PBEsol run on rutile ZnF2 (P42/mnm) finished: ΔEf = -2.30 eV per atom; vs measured: formation enthalpy = -764.4 kJ/mol (298 K, fluorine bomb calorimetry)
PET-OMat-S (machine-learned potential) run on FePTe3 (C2/m), freestanding sheet, 1 layer (remark: doubtful: it includes the strain energy of another functional's geometry) finished: ΔEf = 0.02 eV per atom
r2SCAN run on BaAl2B2O7 (R32) (remark: doubtful: it includes the strain energy of another functional's geometry) finished: ΔEf = -3.03 eV per atom
SevenNet-l3i5 (machine-learned potential) run on Mg2SnS3 (Immm) finished: ΔEf = -1.01 eV per atom
PBEsol run on Cs6OBr3Cl (R-3c) finished: ΔEf = -1.73 eV per atom
r2SCAN run on Na3AgIn2 (Fd-3m) finished: ΔEf = -0.19 eV per atom
r2SCAN+rVV10 run on LiBiCl2Br2 (Cmmm) finished: ΔEf = -1.40 eV per atom
r2SCAN run on SnGeSe4 (P21/c) (remark: doubtful: it includes the strain energy of another functional's geometry) finished: ΔEf = -0.12 eV per atom